Calculations on Li on Ga's site next to Si on Ga's site in beta-Ga2O3 (C2/m) (charge +1, spin 1, on the Ga site with 4 O at a mean 1.84 Å and the Ga site with 4 O at a mean 1.84 Å, about C1 symmetry, nucleus: O with 1 Li at 1.97 Å and 2 Ga at 2.00 to 2.03 Å, with the most spin) with PBEsol on HSE06 geometries yield an isotropic part of the ¹⁷O hyperfine tensor of -12.8 MHz, an axial component of the ¹⁷O hyperfine tensor, (A∥ − A_iso)/2 of -50.2 MHz, a ¹⁷O quadrupole coupling constant of -9.63 MHz and an atomic spin population (Voronoi partitioning) of 0.718 electrons. With r2SCAN+rVV10, we obtain for Mn_2 on bare CoSi₂(111) terminated by a Si-Co-Si trilayer (energetically preferred flat adsorption geometry) a min. d(Mn–Mn), intracluster of 2.66 Å, a nearest-neighbor distance to a surface Co atom of 2.34 Å, a q_B(cluster) of 1.14 e, a sum of the Hirshfeld spin moments of the cluster atoms of 0.9 μ_B and a metal–support adhesion energy of the whole cluster, with the free cluster held in its adsorbed shape (positive if bound) of 7.04 eV. Calculations on an ordered monolayer of the alcohol C4H10O (R-OH → RO* + H*, R = butyl, H* on a surface anion) on pristine α-Al₂O₃(11̄02) (4.11 × 10¹⁴ molecules/cm², 1 per cell) with rev-vdW-DF2 (remark: this kind of calculation missed its lab check) yield a monolayer thickness (top atom of the uncoated surface to top atom of the molecules, excluding H) of 5.1 Å. Calculations on single Zr atom on suspended single-layer 1H-MoSe₂ with one V_Se in the top face with RPBE on r2SCAN+rVV10 geometries (remark: not checked against measurements; from below, a trap on the path costs more to leave; the highest hop lies on one face, not in the crossing; assumes that the spin changes freely) yield an activation energy for passing through the sheet from above, starting from the landing site of 4.34 eV and an activation energy for passing through the sheet from below, starting from the landing site of 0.65 eV. Calculations on gaseous SiOF(OH) (name: fluoro(hydroxo)oxosilicon) with binary-encounter-Bethe (BEB) theory on G0W0 levels//ωB97X-D3(BJ) (remark: not checked against measurements) yield a total cross section for ionization by electron impact at 100 eV of 7.09 Å², a total cross section for ionization by electron impact at 200 eV of 6.15 Å², a total cross section for ionization by electron impact at 500 eV of 3.88 Å² and a total cross section for ionization by electron impact at 1000 eV of 2.42 Å². Calculations on a surface Ti atom (bonded to 5 N, and to Cl of the adsorbate; level with the adsorbate-free surface's top heavy atom; one of 4 alike) beside intact adsorbed WCl5 on TiN(100) (clean surface) (0.86 nm⁻² coverage) with r2SCAN+rVV10 yield a minimum Ti–N bond length of 2.10 Å, a longest Ti–N bond of 2.16 Å and a substrate–adsorbate bond distance d(Ti–Cl) of 2.42 Å. Calculations on the gas-phase dissociative ionization e⁻ + WCl5(NMe3) → WCl4(NMe3)⁺ + Cl + 2 e⁻ with PBE0-D3(BJ)//ωB97X-D3(BJ) (remark: not checked against measurements) yield a thermochemical threshold at 0 K of 9.88 eV. With r2SCAN+rVV10, we obtain for a wurtzite ZnO(0001) thin film sandwiched between CoAl(110) electrodes under short-circuit conditions (8 cation planes thick, CsCl-type CoAl strained to fit the film, single domain) (remark: not checked against measurements; an interface reacted; carriers spilled into the film in r2SCAN+rVV10, so barriers and fields reflect a pinned band edge, not the interface) an E_⊥ in the film (normal to the film plane, negative if opposing P) of 6.6 MV/cm.